m-HfO2, S(O)–W(Hf), charge 0, spin 1, on the O site with 3 Hf at a mean 2.08 Å, about C1 symmetry, nucleus: Hf with 7 O at 2.04 to 2.25 Å, 3.34 Å from the atom with the most spin by DD-PBE0 on HSE06 geometries -> spin density integrated over the atom's Voronoi cell 0.005 electrons
diamond cubic Si (space group Fd-3m, no. 227), substitutional Au impurity neighboring vanadium in an interstitial position, charge -1, spin 3/2, about C3v symmetry, nucleus: Si with 4 Si at 2.36 to 2.43 Å and 1 V at 2.72 Å, 2.72 Å from the atom with the most spin, mean of 3 alike by HSE06 (remark: sensitive to the k-mesh) -> spin density integrated over the atom's Voronoi cell 0.072 electrons, PAW-sphere s spin population of the atom -0.001 electrons, l = 1 component of the spin population in the atom's PAW sphere 0.016 electrons, integrated d spin density inside the atomic PAW sphere 0.002 electrons
beta-SiC, Si(i) defect, 3C polytype, charge +2, spin 1, about C3v symmetry, nucleus: Si with 4 C at 1.81 to 2.00 Å and 1 Si at 2.40 Å, 2.4 Å from the atom with the most spin, mean of 3 alike by PBEsol on HSE06 geometries (remark: the ground state is unsure; the cell is far too small for this state) -> spin density integrated over the atom's Voronoi cell 0.040 electrons
C (space group Fd-3m), Cd on C's site, charge 0, spin 1, about C3v symmetry, nucleus: Cd with 12 C at 1.89 to 2.57 Å, part of the defect, 1.92 Å from the atom with the most spin by HSE06 -> spin density integrated over the atom's Voronoi cell 0.219 electrons, PAW-sphere s spin population of the atom -0.021 electrons, l = 1 component of the spin population in the atom's PAW sphere 0.261 electrons, integrated d spin density inside the atomic PAW sphere 0.134 electrons, f-orbital spin population in the atom's PAW sphere 0.018 electrons
HfZrO4 (space group Pc), N on O's site next to W on Hf's site, polar orthorhombic phase, Hf and Zr in alternate (001) planes, charge -1, spin 1, on the O site with 2 Hf and 2 Zr at a mean 2.19 Å, about C1 symmetry, nucleus: Zr with 6 O at 2.11 to 2.33 Å and 1 N at 2.18 Å, 3.35 Å from the atom with the most spin by HSE06 -> spin density integrated over the atom's Voronoi cell 0.013 electrons, PAW-sphere s spin population of the atom 0.003 electrons, integrated d spin density inside the atomic PAW sphere 0.009 electrons